DFT results

| Crystal | Space group | Method | Remark | Structural energy difference relative to the Fd-3m form [meV per atom] |
|---|---|---|---|---|
| Cu2In | I4/mmm | optB88-vdW | doubtful | 88.72 |
| Ti2C | P-3m1 | WC | doubtful: it includes the strain energy of another functional's geometry | 54.77 |